Compound; System; Functional; Remark; Result
Si-Si bond oxidation in an aqueous medium with HO2⁻ as the oxidant (silicon represented by a Si(SiH3)2F-SiH3 cluster); 3 further explicit waters, etchant at 1 mol/L, multistep oxidation; LC-ωPBE-D3(BJ)/SMD//B3LYP-D4; this method missed its lab check; "relative Gibbs energy of the pre-reactive complex (25 °C, separated reactants as zero) 21.7 kJ mol⁻¹; ΔG of the first intermediate (adduct) vs. separated reactants at 25 °C 19.7 kJ mol⁻¹; Gibbs energy of the second transition state relative to the separated reactants (Si-O forms and Si-O breaks, 25 °C) 26.2 kJ/mol; Gibbs energy of the second intermediate relative to the separated reactants (with the bond whole, 25 °C) 18.4 kJ/mol; Gibbs energy of the third transition state relative to the separated reactants (Si-O forms and Si-O breaks, 25 °C) 25.2 kJ/mol; Gibbs free energy of the third intermediate (adduct) relative to the separated reactants at 25 °C -24.9 kJ mol⁻¹"
splitting of Si(CH3)(OH)2–OSiH3 (a cluster mimicking low-k organosilica) at the Si–O bond by HCl under aqueous conditions; 3 further explicit waters, etchant at 1 mol/L, its parts already together, associative path; DLPNO-CCSD(T)/CBS//B3LYP-D4 plus ωB97M-V/SMD solvation; this method missed its lab check; "relative Gibbs energy of the pre-reactive complex (25 °C, separated reactants as zero) 10.5 kJ mol⁻¹; Gibbs free energy of the first transition state (Si-Cl bond formation and 2 H transfers) relative to the separated reactants at 25 °C 87.2 kJ mol⁻¹; G(adduct intermediate) − G(separated reactants) at 25 °C 83.8 kJ mol⁻¹; relative Gibbs energy of the post-reaction complex (25 °C, separated reactants as zero) 49.0 kJ mol⁻¹"
aqueous cleavage of the Si-O bond of Si(OSi(OH)3)F2-OSi(OH)3 (a cluster model of SiO2) by HF with H3O⁺; 3 further explicit waters, etchant at 1 mol/L, its parts already together, associative path; ωB97M-V/C-PCM//B3LYP-D4; this method missed its lab check; "relative Gibbs energy of the pre-reactive complex (25 °C, separated reactants as zero) 27.8 kJ mol⁻¹; free energy of TS1 (Si–F formation with H transfer) relative to the isolated reactants at 25 °C 53.8 kJ mol⁻¹; ΔG of the first intermediate (adduct) vs. separated reactants at 25 °C 35.2 kJ mol⁻¹; second-intermediate free energy referenced to the free reactants (adduct, 25 °C) 45.0 kJ mol⁻¹; relative Gibbs energy of the post-reaction complex (25 °C, separated reactants as zero) 22.4 kJ mol⁻¹"
wet-etch step in which aqueous H3PO4 breaks the Si-O bond of the arsenic-doped oxide model Si(OH)3-OAs(OH)2; 3 further explicit waters, etchant at 1 mol/L, associative path; ωB97M-V/C-PCM//B3LYP-D4; this method missed its lab check; "relative Gibbs energy of the pre-reactive complex (25 °C, separated reactants as zero) 20.7 kJ mol⁻¹; Gibbs free energy change at 25 °C from the separated reactants to transition state 1 (Si-O bond-forming step) 64.0 kJ mol⁻¹; ΔG of the first intermediate (adduct) vs. separated reactants at 25 °C 49.4 kJ mol⁻¹; second-intermediate free energy referenced to the free reactants (adduct, 25 °C) 53.3 kJ mol⁻¹; free energy of the third transition state (Si-O bond breaking) with respect to the isolated reactants at 25 °C 57.0 kJ mol⁻¹; relative Gibbs energy of the post-reaction complex (25 °C, separated reactants as zero) 8.4 kJ mol⁻¹"
aqueous reaction Si(NH2)2F-NHSiH3 + H3PO4 + H3O⁺ (Si–N cleavage, silicon nitride cluster model); 3 further explicit waters, etchant at 1 mol/L, its parts already together, associative path; ωB97M-V/C-PCM//B3LYP-D4; this method missed its lab check; "relative Gibbs energy of the pre-reactive complex (25 °C, separated reactants as zero) -21.8 kJ mol⁻¹; ΔG of the first intermediate (adduct) vs. separated reactants at 25 °C -50.1 kJ mol⁻¹; ΔG‡ of TS2 (3 H transfers) measured from the separated reactants at 25 °C -31.6 kJ mol⁻¹; second-intermediate free energy referenced to the free reactants (adduct, 25 °C) -88.2 kJ mol⁻¹; free-energy change at 25 °C on going from the isolated reactants to the third transition state (formation of the Si-O bond) -38.0 kJ mol⁻¹; Gibbs free energy of the third intermediate (adduct) relative to the separated reactants at 25 °C -90.6 kJ mol⁻¹"
the aqueous cleavage of the Si-Ge bond of SiHF2-GeH3 (a cluster model of SiGe) by HF; 3 further explicit waters, etchant at 1 mol/L, associative path; ωB97M-V/C-PCM//B3LYP-D4; this method missed its lab check; "relative Gibbs energy of the pre-reactive complex (25 °C, separated reactants as zero) 31.2 kJ mol⁻¹; ΔG of the first intermediate (adduct) vs. separated reactants at 25 °C 30.0 kJ mol⁻¹; ΔG(isolated reactants → transition state 2) for cleavage of the Si–Ge bond at 25 °C 75.8 kJ mol⁻¹; Gibbs energy of the 2nd intermediate with respect to the infinitely separated reactants at 25 °C (bond ruptured, new group attached to the centre) 50.8 kJ mol⁻¹; ΔG(separated reactants → TS3) at 25 °C with 2 H transfers in TS3 61.3 kJ mol⁻¹; relative Gibbs energy of the post-reaction complex (25 °C, separated reactants as zero) -70.5 kJ mol⁻¹"
the aqueous cleavage of the Si-N bond of Si(NH2)2F-N(SiH3)2 (a cluster model of silicon nitride) by OH⁻; 3 further explicit waters, etchant at 1 mol/L, associative path; r²SCAN-D4/SMD//B3LYP-D4; this method missed its lab check; "relative Gibbs energy of the pre-reactive complex (25 °C, separated reactants as zero) 30.6 kJ mol⁻¹; free energy of TS1 (Si–O formation with H transfer) relative to the isolated reactants at 25 °C 47.5 kJ mol⁻¹; G(adduct intermediate) − G(separated reactants) at 25 °C -9.5 kJ mol⁻¹; ΔG(isolated reactants → transition state 2) for cleavage of the Si–N bond at 25 °C 33.1 kJ mol⁻¹; relative Gibbs energy of the post-reaction complex (25 °C, separated reactants as zero) -35.6 kJ mol⁻¹"
Ge-H hydrolysis of GeH(GeH3)2-H by H2O (Ge cluster model, aqueous); no further explicit waters, etchant at 1 mol/L, direct path with no adduct; r²SCAN-D4/SMD//B3LYP-D4; this method missed its lab check; "relative Gibbs energy of the pre-reactive complex (25 °C, separated reactants as zero) 12.0 kJ mol⁻¹; ΔG‡ vs. separated reactants (Ge–O formation, Ge–H cleavage, H transfer, 25 °C) 201.3 kJ mol⁻¹; relative Gibbs energy of the post-reaction complex (25 °C, separated reactants as zero) 14.8 kJ mol⁻¹"